Within transition-state theory on ωB97M-V//r²SCAN+rVV10, the reaction CH3* + H* → CH2* + H2(g) (elimination from an adsorbed fragment; the group's H leaves with the other site's H, and its C atom bonds to that site) at an atom of a step's edge and the lower terrace's nearest (Si-CH3 and C-H) on 4H-SiC(000-1) with bilayer-height steps and H termination away from the reaction site (2.62 nm² cell) (remark: not checked against measurements) is found to have a log10 k (k in s⁻¹) at 1100 °C of -2.2, a log10 k (k in s⁻¹) at 1350 °C of 0.5 and a log10 k (k in s⁻¹) at 1600 °C of 2.5.
Within transition-state theory on ωB97M-V//r²SCAN+rVV10 with a CCSD(T) cluster correction, the etch step (*O)2Si(OH)2 + HF(g) + H2O(g) → (*O)2SiF(OH) + H2O(g) + H2O(g) (HF replacing OH, with H2O as the proton's relay) on hydroxylated low-quartz SiO2(0001) with 9.7 geminal Si-OH per nm² (1.44 nm² cell) (remark: r2SCAN+rVV10 missed its lab check on barriers; the products lie above the transition state) is found to have a log10 k_ads→TS (s⁻¹) at 25 °C, adsorbed state as reactant of -3.6, a log10 k_ads→TS (s⁻¹) at 250 °C, adsorbed state as reactant of 2.5 and a log10 k_ads→TS (s⁻¹) at 600 °C, adsorbed state as reactant of 5.8.
Within transition-state theory on rev-vdW-DF2//r²SCAN+rVV10, the reaction SiHCl3(g) → SiHCl2* + Cl* (dissociative adsorption; the two halves go to the two atoms of one dimer) at whichever two nearby dimer atoms give the lowest path (bare Si and bare Si) on clean Si(001)-(2×1) surface, εxx = εyy = −1.5% (2.29 nm² cell) (remark: r2SCAN+rVV10 missed its lab check on barriers) is found to have a log10 k_ads→TS (k in s⁻¹) at 800 °C of 11.0 and a log10 k_ads→TS (k in s⁻¹) at 1000 °C of 11.1.
The reaction O-H* + ZrCl4 → O-ZrCl3* + HCl (first ligand exchange) on hydroxylated α-Al2O3(0001) surface (15.3 bridging OH nm⁻²) (1.37 nm² cell) was studied in transition-state theory on r²SCAN+rVV10 (remark: this method missed its lab check on barriers), where its log10 k_ads→TS (k in s⁻¹) at 100 °C equals -0.8, its log10 k_ads→TS (k in s⁻¹) at 200 °C equals 2.1, its log10 k_ads→TS (k in s⁻¹) at 300 °C equals 4.1 and its log10 k_ads→TS (k in s⁻¹) at 400 °C equals 5.4.
The etch step (*N)2(*NH)SiF + HF(g) + HF(g) → (*N)2SiF2···*NH2 + HF(g) (HF adding across the Si-N back bond (to *NH), with a second HF as the proton's relay) on β-Si3N4(0001) with surface group densities of 6.0 nm⁻² for OH and 6.0 nm⁻² for NH (1.50 nm² cell) was studied in transition-state theory on r²SCAN+rVV10 (remark: this method missed its lab check on barriers; a higher saddle may lie on the way; the products lie above the transition state; the surface is metastable, as it has a lower form), where its log10 of the elementary-step rate constant in s⁻¹ from the adsorbed state at T = 25 °C equals -0.1, its log10 of the elementary-step rate constant in s⁻¹ from the adsorbed state at T = 250 °C equals 4.8 and its log10 of the elementary-step rate constant in s⁻¹ from the adsorbed state at T = 600 °C equals 7.4.
The etch step *PtCl2 + *Cl → PtCl3(g) (the Pt is an adatom, and takes Cl from the terrace) on Pt(111) with 3.7 Cl per nm² on its terrace (1.07 nm² cell) was studied in transition-state theory on r²SCAN+rVV10 (remark: not checked against measurements; its electronic state is in doubt; the products lie above the transition state), where its log10 k for crossing the barrier at 25 °C (k in s⁻¹) equals 4.1, its log10 k for crossing the barrier at 250 °C (k in s⁻¹) equals 7.6 and its log10 k for crossing the barrier at 600 °C (k in s⁻¹) equals 9.5.
Within transition-state theory on rev-vdW-DF2//r²SCAN+rVV10, the reaction SiCl2(g) + Cl* → SiCl3* (insertion in a surface bond) at a surface Ge atom next to Ge on Si(001)-2x1:Cl (2.36 nm² cell) (remark: not checked against measurements) is found to have a log10 k_ads→TS (k in s⁻¹) at 800 °C of 10.7.
Within transition-state theory on r²SCAN+rVV10, the reaction AlCl3(g) → AlCl2* + Cl* (dissociative adsorption; AlCl2 goes to the Ga atom and Cl to the N atom) at two bonded surface atoms (bare Ga and bare N) on clean GaN(10-10) surface (1.32 nm² cell) (remark: this method missed its lab check on barriers) is found to have a log10 k_ads→TS (k in s⁻¹) at 700 °C of -8.0, a log10 k_ads→TS (k in s⁻¹) at 900 °C of -4.3 and a log10 k_ads→TS (k in s⁻¹) at 1100 °C of -1.8.
Within transition-state theory on rev-vdW-DF2//r²SCAN+rVV10, the reaction O-Hf(NMe2)3* → O-HfH(NMe2)2* + MeN=CH2 (β-hydride elimination; following O-H* + Hf(NMe2)4 → O-Hf(NMe2)3* + HNMe2; the grafted Hf is bonded to two O of the surface) on hydroxylated monoclinic HfO2(-111) with 2.3 terminal and 2.3 bridging OH/nm² (1.31 nm² cell) (remark: not checked against measurements; the products lie above the transition state; the saddle may be that of another motion) is found to have a log10 k (k in s⁻¹) at 100 °C of -11.7, a log10 k (k in s⁻¹) at 200 °C of -6.6, a log10 k (k in s⁻¹) at 300 °C of -3.3 and a log10 k (k in s⁻¹) at 400 °C of -0.9.
Within transition-state theory on RPBE//r²SCAN+rVV10, the etch step *MoCl4 + *Cl → MoCl5(g) (the Mo is an adatom, and takes Cl from the terrace) on Mo(110) with 5.4×10¹⁴ cm⁻² Cl adsorbed on the terrace (1.12 nm² cell) (remark: not checked against measurements; the products lie above the transition state) is found to have a log10 k for crossing the barrier at 25 °C (k in s⁻¹) of 5.4, a log10 k for crossing the barrier at 250 °C (k in s⁻¹) of 8.6 and a log10 k for crossing the barrier at 600 °C (k in s⁻¹) of 10.3.
The reaction Si2H6(g) → SiH3* + SiH3* (dissociative adsorption) at the two atoms of one dimer (bare Si and bare Si) on H-passivated Si0.75Ge0.25(001)-2×1, except at the reaction site (2.41 nm² cell) was studied in transition-state theory on r²SCAN+rVV10 (remark: this method missed its lab check on barriers; one random arrangement of the alloy), where its log10 k_ads→TS (k in s⁻¹) at 800 °C equals 10.2 and its log10 k_ads→TS (k in s⁻¹) at 1000 °C equals 10.5.
The reaction N-H* + SiMe3(NMe2) → N-SiMe3* + HNMe2 (first ligand exchange) on AlN(10-10) with NH2 on every surface Al and H on every surface N, one per atom (0.93 nm² cell) was studied in transition-state theory on HSE06-D3(BJ)//r²SCAN+rVV10 (remark: r2SCAN+rVV10 missed its lab check on barriers), where its log10 k_ads→TS (k in s⁻¹) at 100 °C equals -11.4, its log10 k_ads→TS (k in s⁻¹) at 200 °C equals -6.3, its log10 k_ads→TS (k in s⁻¹) at 300 °C equals -3.0 and its log10 k_ads→TS (k in s⁻¹) at 400 °C equals -0.6.